When gaseous CF3COMe (name: 1,1,1-trifluoroacetone) is calculated with ωB97X-D3(BJ), the zero-point energy is 1.681 eV.

When gaseous LaBr3 (name: lanthanum tribromide) is calculated with ωB97X-D3(BJ), the zero-point energy is 0.051 eV.

We ran ωB97X-D3(BJ) on gaseous MgCl(OEt)⁻ (doublet, anion of: chloro(ethoxo)magnesium) and found that its zero-point energy is 1.911 eV.

We ran ωB97X-D3(BJ) on gaseous ScMe2 (name: dimethylscandium) and found that its zero-point energy is 1.810 eV.

We ran ωB97X-D3(BJ) on gaseous Ir(SiH3)(CO)2⁻ (doublet, anion of: dicarbonyl(silyl)iridium) and found that its zero-point energy is 1.102 eV.

We ran ωB97X-D3(BJ) on gaseous TiF(NH2)⁻ (doublet, anion of: amidofluorotitanium) and found that its zero-point energy is 0.667 eV, its lowest harmonic vibrational frequency is 97 cm^-1 and its highest harmonic vibrational frequency is 3654 cm^-1.

When gaseous Sn(GeH3)Cl3⁺ (doublet, cation of: trichloro(germyl)tin) is calculated with ωB97X-D3(BJ), the zero-point energy is 0.723 eV, the lowest harmonic vibrational frequency is 32 cm^-1 and the highest harmonic vibrational frequency is 2273 cm^-1.

We ran ωB97X-D3(BJ) on gaseous CHF=CH⁻ (singlet, anion of: 2-fluorovinyl radical) and found that its zero-point energy is 0.799 eV, its lowest harmonic vibrational frequency is 470 cm^-1 and its highest harmonic vibrational frequency is 3149 cm^-1.

We ran ωB97X-D3(BJ) on gaseous SiH2(NHMe2)⁻ (doublet, in loosely held pieces, anion of: (dimethylamine)dihydridosilicon) (remark: the ion is at best metastable) and found that its zero-point energy is 2.851 eV.

When gaseous SiF2(NCO)⁻ (singlet, anion of: difluoro(isocyanato)silicon) is calculated with ωB97X-D3(BJ), the zero-point energy is 0.496 eV, the lowest harmonic vibrational frequency is 37 cm^-1 and the highest harmonic vibrational frequency is 2332 cm^-1.

When gaseous Zn(NH2)2 (name: diamidozinc) is calculated with ωB97X-D3(BJ), the zero-point energy is 1.350 eV, the lowest harmonic vibrational frequency is 163 cm^-1 and the highest harmonic vibrational frequency is 3682 cm^-1.

When gaseous ZrCl3⁺ (singlet, cation of: zirconium trichloride) is calculated with ωB97X-D3(BJ), the zero-point energy is 0.109 eV.